Calculated properties

When 4H-SiC (P63mc) with Cd on 2.78% of the C sites (1.3×10²¹ cm⁻³) (periodic array of neutral dopants, site beside 4 Si (hexagonal), at the undoped r2SCAN lattice, site symmetry 3m, no spin-orbit coupling) is calculated with HSE06 on r2SCAN geometries (remark: not checked against measurements; another form is close in energy, and other methods may prefer it), the ΔE_VBM (doped minus undoped, host cores aligned) is -0.158 eV, the retained spectral weight at the valence band maximum (VBM) is 83 %, the projection of the VBM state onto Cd is 0.4 %, the energy of the minority-spin valence band edge relative to the majority-spin edge is 0.006 eV, the CBM energy of the doped crystal relative to the pristine CBM, after alignment at the host cores is 0.107 eV and the unfolded spectral weight of the conduction band minimum is 83 %.
We ran LAK on r2SCAN geometries on heavily oxygen-doped AlN (P63mc, 6.25% of the nitrogen replaced, 3.0×10²¹ dopant atoms/cm³) (periodic array of neutral dopants, at the undoped r2SCAN lattice, no spin-orbit coupling) (remark: not checked against measurements) and found that its ΔE_VBM (doped minus undoped, host cores aligned) is -0.136 eV, its retained spectral weight at the valence band maximum (VBM) is 96 %, its projection of the VBM state onto O is 1.5 %, its CBM energy of the doped crystal relative to the pristine CBM, after alignment at the host cores is -0.770 eV, its unfolded spectral weight of the conduction band minimum is 70 % and its O-projected weight of the conduction-band edge is 13 %.
We ran HSE06 on r2SCAN geometries on Zn₂SnO₄ (P₄₁₂₂):F_O 6.25%, 3.1×10²¹ cm⁻³ (periodic array of neutral dopants, site beside 3 Zn and 1 Sn, at the undoped r2SCAN lattice, site symmetry 1, no spin-orbit coupling) (remark: not checked against measurements; another form is close in energy, and other methods may prefer it) and found that its ΔE_VBM (doped minus undoped, host cores aligned) is -0.035 eV, its retained spectral weight at the valence band maximum (VBM) is 82 %, its projection of the VBM state onto F is 0.0 %, its CBM energy of the doped crystal relative to the pristine CBM, after alignment at the host cores is -0.492 eV, its unfolded spectral weight of the conduction band minimum is 98 % and its F-projected weight of the conduction-band edge is 1.7 %.
We ran LAK on r2SCAN geometries on AlAs (F-43m) with Si on 3.12% of the As sites (6.8×10²⁰ cm⁻³) (periodic array of neutral dopants, at the undoped r2SCAN lattice, no spin-orbit coupling) (remark: not checked against measurements) and found that its ΔE_VBM (doped minus undoped, host cores aligned) is 0.165 eV, its retained spectral weight at the valence band maximum (VBM) is 85 %, its projection of the VBM state onto Si is 9.8 %, its CBM energy of the doped crystal relative to the pristine CBM, after alignment at the host cores is 0.039 eV, its unfolded spectral weight of the conduction band minimum is 99 % and its Si-projected weight of the conduction-band edge is 0.9 %.